DFT results

Task: estimate the r2SCAN ΔSCF on r2SCAN+rVV10 geometries result for a C atom (in CH3; bonded to 3 H, and to Al of the surface) of reacted SiMe4 (split into C3H9Si (on Al and N) and CH3 (on Al)) on clean AlN(10-10) slab (coverage 1.08 per nm²) (remark: not checked against measurements; other products may be lower).
Answer: core-level C 1s binding-energy shift (relative to C bonded to 3 H and Si in gaseous SiMe4) -1.92 eV, initial-state part of the C 1s shift (relative to C bonded to 3 H and Si in gaseous SiMe4) -0.46 eV and final-state (screening) part of the C 1s shift (relative to C bonded to 3 H and Si in gaseous SiMe4) -1.46 eV

Q: What does LAK on r2SCAN geometries give for an O atom (bonded to 1 In, 1 Ga and 1 Zn; 4.00 Å from the defect) at interstitial H (charge +1; as a hydroxyl; nearest metals Ga at 2.3 Å, Zn at 2.5 Å, Zn at 2.7 Å, In at 2.8 Å and In at 3.5 Å) in amorphous InGaZnO4 (cooled at 270 K/ps) (remark: such values missed their lab check; a learned potential made the glass; includes a lasting rearrangement of the glass)?
A: The ¹⁷O QCC (C_Q) is 5.48 MHz.

Task: estimate the r2SCAN molecular dynamics result for the recoil ejection of SiF2 from the surface of clean Si(100)-p(2×2) buckled-dimer surface after addition of 10.2 F atoms per nm² (kick along the outward normal to the group SiF2 as a whole, which has 2 Si-Si bonds to the surface and whose Si lies 1.49 Å below the highest atom, 1.18 nm² cell at 0 K, one trajectory after a recoil of 5.413 eV).
Answer: SiF<sub>2</sub> kinetic energy perpendicular to the surface at 14.33 fs 4.49 eV, SiF<sub>2</sub> kinetic energy perpendicular to the surface at 28.68 fs 2.99 eV, SiF<sub>2</sub> kinetic energy perpendicular to the surface at 48.59 fs 1.39 eV, SiF<sub>2</sub> kinetic energy perpendicular to the surface at 87.82 fs 0.22 eV, SiF<sub>2</sub> kinetic energy perpendicular to the surface at 149.93 fs 0.32 eV and SiF<sub>2</sub> kinetic energy perpendicular to the surface at 198.97 fs 0.40 eV

Task: estimate the PBE0-D3(BJ) result for the gas-phase reaction Zn(guan)2 → Zn(guan) + guan (guan: N,N'-diisopropyl-2-dimethylamidoguanidinato).
Answer: R(Zn-N_LG) in the reactant, LG = leaving group 2.022 angstrom, total Wiberg-Mayer bond index to the leaving ligand 0.50, Q<sub>Bader</sub>(L), L = leaving ligand, reactant geometry -0.59 e and vertical bond dissociation energy, electronic energy only 447 kJ mol⁻¹

Q: What does ωB97M-V on a saddle from the learned potential OrbMol-v2 give for the gas-phase oxidative addition Ru(PhEt) + CH3CH2I → Ru(C2H5)(PhEt)I (PhEt: ethylbenzene) (remark: not checked against measurements; DFT didn't confirm this saddle; backside and radical paths weren't searched)?
A: The electronic energy change from the separated reactants to the transition structure on the singlet potential energy surface is -28.7 kJ mol⁻¹ and the transition-state electronic energy relative to the separated reactants (triplet path) is -33.0 kJ/mol.

Task: estimate the HSE06-D3(BJ)//r2SCAN+rVV10 result for the reaction O-H* + CoCp2 → O-Co(C5H5)* + CpH (first ligand exchange) on hydroxylated alpha-Al<sub>2</sub>O<sub>3</sub> (0001) surface with 15.3 bridging OH groups per square nanometre (1.37 nm² cell) (remark: not checked against measurements; includes a rearrangement after desorption; its electronic state is in doubt).
Answer: energy of desorption of the gaseous product -0.90 eV

Q: What does rev-vdW-DF2 give for BOC(CF<sub>3</sub>)(CHC(CF<sub>3</sub>)(O))/Ir(211)?
A: The d<sub>min</sub>(B–Ir), adsorbate B to surface Ir is 2.08 angstrom, the d<sub>min</sub>(C–Ir), adsorbate C to surface Ir is 2.13 angstrom, the d<sub>min</sub>(O–Ir), adsorbate O to surface Ir is 1.99 angstrom, the intra-adsorbate B–O bond length is 1.34 angstrom, the length of the longest O-C bond within the adsorbed species is 1.47 angstrom and the length of the longest C-C bond within the adsorbed species is 1.56 angstrom.

Q: What does LAK on r2SCAN geometries give for C-doped GaAs (F-43m, 6.25% of Ga sites substituted, 1.4×10²¹ cm⁻³) (periodic array of neutral dopants, at the undoped r2SCAN lattice, no spin-orbit coupling) (remark: not checked against measurements)?
A: The computed band gap of the pristine host is 1.404 eV.